Calculated properties

| crystal | case | functional | remark | initial-state oxygen 1s core-electron binding energy minus its mean value in the film without defects [eV] | initial-state ΔBE(O 1s) vs. the same atom without the defect [eV] |
|---|---|---|---|---|---|
| amorphous gallium zinc oxide with an atomic Ga:Zn ratio of 1:2 | O atom (bonded to 1 Ga and 3 Zn; 2.88 Å from the defect) at an O vacancy (charge +2; the missing O was bonded to 1 Ga and 3 Zn; nearest metals Zn at 2.5 Å, Zn at 2.7 Å, Zn at 2.8 Å, Zn at 2.9 Å and Ga at 3.0 Å) | DFT (r2SCAN) | not checked against measurements; a learned potential made the glass; includes a lasting rearrangement of the glass; without the cell's charged background, about 0.2 eV higher per unit of positive charge; with the core hole its sign may differ | -0.05 | -0.22 |
| amorphous In-Ga-Zn oxide (In:Ga:Zn = 4:1:1) | O atom (bonded to 2 In, 1 Ga and 1 Zn; 3.14 Å from the defect) at interstitial H (charge -1; as a hydroxyl; nearest metals Zn at 2.3 Å, In at 2.6 Å, In at 2.6 Å, Zn at 2.9 Å and In at 3.0 Å) | DFT (r2SCAN) | not checked against measurements; a learned potential made the glass; it may ionize in a larger cell; metals trap two of the electrons, and in HSE06 such forms are almost never as stable as charge +1; without the cell's charged background, about 0.2 eV higher per unit of positive charge; with the core hole its sign may differ | 0.61 | -0.03 |
| amorphous In-Ga-Zn oxide (In:Ga:Zn = 10:1:1) | O atom (bonded to 3 In and 1 Zn; 2.76 Å from the defect) at an O vacancy holding one H (charge -1; as H on metal; the missing O was bonded to 4 In; nearest metals In at 2.0 Å, In at 2.0 Å, In at 2.5 Å, In at 2.5 Å and Zn at 3.4 Å) | DFT (r2SCAN) | not checked against measurements; a learned potential made the glass; it may ionize in a larger cell; metals trap two of the electrons, and in HSE06 such forms are almost never as stable as charge +1; without the cell's charged background, about 0.2 eV higher per unit of positive charge; with the core hole its sign may differ | 0.05 | -0.09 |
| amorphous multicomponent oxide with In, Ga and Zn cations in a mole ratio of 1:4:1 | O atom (of a hydroxyl; neighbours Ga at 1.94 Å (which has 5 O), Ga at 1.95 Å (5 O); H at 0.969 Å; 0.97 Å from the defect) at interstitial H (charge +1; as a hydroxyl; nearest metals Ga at 2.5 Å, Ga at 2.6 Å, Ga at 2.6 Å, Ga at 3.1 Å and Ga at 3.2 Å) | DFT (r2SCAN) | not checked against measurements; a learned potential made the glass; without the cell's charged background, about 0.2 eV higher per unit of positive charge; with the core hole its sign may differ | 0.29 | 0.68 |
| non-crystalline In₂O₃ | O atom (bonded to 4 In; 3.36 Å from the defect) at an O vacancy (charge +2; the missing O was bonded to 4 In; nearest metals In at 2.4 Å, In at 2.4 Å, In at 2.4 Å, In at 2.5 Å and In at 3.1 Å) | DFT (r2SCAN) | not checked against measurements; a learned potential made the glass; without the cell's charged background, about 0.2 eV higher per unit of positive charge; with the core hole its sign may differ | 0.00 | 0.01 |
| amorphous In-Ga-Zn oxide (In:Ga:Zn = 3:2:1) | O atom (of a hydroxyl; neighbours Ga at 1.87 Å (which has 4 O), In at 2.18 Å (6 O); H at 1.028 Å; 1.03 Å from the defect) at interstitial H (charge +1; as a hydroxyl; nearest metals Ga at 2.3 Å, Zn at 2.5 Å, Ga at 2.7 Å, In at 2.7 Å and Ga at 3.0 Å) | DFT (r2SCAN) | not checked against measurements; a learned potential made the glass; without the cell's charged background, about 0.2 eV higher per unit of positive charge; with the core hole its sign may differ | 0.50 | 0.51 |
| amorphous InGaZnO4 of low density (5.24 g/cm³) | O atom (bonded to 2 In and 1 Ga; 3.76 Å from the defect) at an O vacancy with one H 4.2 Å away (charge -1; as H on metal; the missing O was bonded to 2 In and 1 Zn; the metals nearest to the vacant site are In at 1.6 Å, In at 1.8 Å, Zn at 2.2 Å, Zn at 2.6 Å and In at 3.4 Å) | DFT (r2SCAN) | not checked against measurements; a learned potential made the glass; metals trap two of the electrons, and in HSE06 such forms are almost never as stable as charge +1; without the cell's charged background, about 0.2 eV higher per unit of positive charge; with the core hole its sign may differ | 0.25 | -0.05 |
| amorphous Ga-Zn oxide (Ga:Zn = 1:5) | O atom (bonded to 1 Ga and 2 Zn; 2.86 Å from the defect) at an O vacancy (charge 0; the missing O was bonded to 1 Ga and 2 Zn; nearest metals Ga at 1.5 Å, Zn at 1.5 Å, Zn at 2.2 Å, Zn at 3.2 Å and Zn at 3.6 Å) | DFT (r2SCAN) | not checked against measurements; a learned potential made the glass; with the core hole its sign may differ | -0.17 | -0.03 |